We ran PBEsol on a (100) slab of GaAl4As5 in Imm2 (6.0 Å film) and found that its ionization potential (IP) is 5.3 eV.
We ran PBEsol on the (100) surface of ZrSiS in P4/nmm (7.0 Å film) and found that its ionization potential (IP) is 4.8 eV.
When a freestanding sheet of As4S3Se3 in Cm (2 layers) is calculated with PBE+D3(BJ) (remark: doubtful), the ionization potential (IP) is 5.0 eV.
We ran PBEsol on a (001) slab of scandium aluminate in C2/m (17.3 Å film) and found that its ionization potential (IP) is 6.5 eV.